1. 2H-MoS2 in P63/mmc, germanium substituting for sulfur (GeS), with the pure elements as reservoirs: HSE (remark: not checked against measurements) formation energy with Fermi level in mid gap 2.91 eV, most stable charge with Fermi level in mid gap -1 e, formation energy with Fermi level at valence band top (charge 0) 3.42 eV, formation energy with Fermi level at valence band top (charge -1) 3.63 eV, formation energy with Fermi level at valence band top (charge -2) 4.65 eV
2. beta-Si3N4, nitrogen self-interstitial (N_i), net spin 1 μB at charge 0 and 0 μB at charge -1, in a metastable form at charge 0: HISS + one-dimensional multiphonon theory with HSE06 coupling (remark: from an extrapolated curve; near or past the s-wave limit, so it only shows fast capture; such values missed their lab check badly, and real capture can be far faster) direct multiphonon capture cross-section at 300 K (hole capture at charge -1) 8.3e-15 cm²
3. wurtzite GaN doped with 50% Lu on the cation sites, stress-free, one quasi-random Ga24Lu24N48 cell, single domain: r²SCAN+rVV10 (remark: not checked against measurements) piezoelectric constant e33 2.41 C/m², piezoelectric constant e31 -0.62 C/m², piezoelectric constant e15 -0.20 C/m², piezoelectric constant e31,f of a clamped film -2.41 C/m²
4. gas-phase ion-pair formation e⁻ + Sn(OMe)4 → Sn(OMe)3⁻ + OCH3⁺ (rearranged) + e⁻: ωB97M-V//ωB97X-D3(BJ) (remark: not checked against measurements) thermochemical threshold energy at 0 K 7.09 eV